Calculated properties

Compound; Case; Functional; Remark; Result
a-HfO2 (6.7 OH/nm²); "MoO2Cl2 adsorbed on a full inhibitor layer of butanethiol (bound by BuSH + OH* → C4H9S* + H2O; 3.3 per nm²), less one molecule per cell,, lateral cell area: 1.19 nm²"; r2SCAN+rVV10; "not checked against measurements; one patch of a glass that a learned potential made"; molecular adsorption energy (negative if bound) -1.19 eV
amorphous In-Ga-Zn oxide (In:Ga:Zn = 3:1:2); "In atom (neighbours O at 2.05, 2.12, 2.18, 2.23, 2.27 and 2.35 Å; nearest metal Zn at 3.07 Å), defect-free, quenched sample 6"; LAK ΔSCF on r2SCAN geometries; "not checked against measurements; a learned potential made the glass"; core-level In 3d binding-energy shift (relative to its element's mean in the defect-free film) -0.06 eV